First-principles data

- LaAu, thin (110)-oriented layer, roughly 10 angstroms thick: PBEsol+SOC calculated band gap 0.00 eV
- half-Heusler ZrCoSb(110) surface in F-43m, No. 216, d_slab = 4.3 Å: r2SCAN surface energy per unit area 1.75 J m⁻²
- Ru4GeSi3 in R3: PBEsol lattice constant a 6.658 Å, lattice constant c 8.254 Å
- orthorhombic Al2NP in C222, No. 21, O dopant on a P site, 1 in every 8, with +0.8% equibiaxial strain parallel to (110) in the ordered crystal's frame: PBE+D3(BJ) average DOS within approximately ±0.4 eV of the Fermi level 0.080 states/eV per atom
- monoclinic Al4P3As(010) surface in Cm, No. 8, d_slab = 9.8 Å: PET-MAD-S 1.6 (machine-learned potential) surface energy per unit area 0.95 J m⁻²
- cubic AuCd3(111) surface in Pm-3m, No. 221, d_slab = 9.8 Å: PBEsol vacuum work function 4.44 eV
- rhombohedral FePt(11-20) surface in R-3m, No. 166, d_slab = 4.0 Å: PBEsol mean nearest-neighbour distance 2.516 Å, distance between the top and bottom atomic planes of the slab 2.619 Å, shortest interatomic distance d_min 2.338 Å
- trigonal Ga2AlP2As(11-20) surface in P3m1, No. 156, d_slab = 3.9 Å: PBE0@PBE calculated minimum direct band gap 3.439 eV
- tetragonal Na2CuInP2(001) surface in P-4m2, No. 115, d_slab = 14.2 Å: PBE VBM depth below vacuum 2.22 eV
- W2Mo3 in C2/m: PET-OMat-S (machine-learned potential) V/N 15.9 Å3/atom
- monoclinic Pt3SSe5 in Cm, No. 8: PBE+D3(BJ) E_form -0.38 eV atom⁻¹
- tetragonal MoWO6 in P4/mmm, No. 123: r2SCAN calculated widest DOS gap near the Fermi level E_F 0.506 eV, calculated electronic gap between occupied and empty levels 0.506 eV